| Crystal | System | Theory | Remark | Core-level Y 3d5/2 binding-energy shift (relative to the substrate's own line) [eV] |
|---|---|---|---|---|
| pristine bixbyite-type Y<sub>2</sub>O<sub>3</sub>(111) | surface Y atom (bonded to 5 O, and to Br of the adsorbate; 0.9 Å below the adsorbate-free surface's top heavy atom; one of 3 alike) beside reacted HBr (split into Br (on Y) and H (on O)), θ = 0.52 nm⁻² | PBEsol ΔSCF on r2SCAN+rVV10 geometries | its lab check passed, but had no case like this; other products may be lower; less sure for a transition metal in a compound | 0.26 |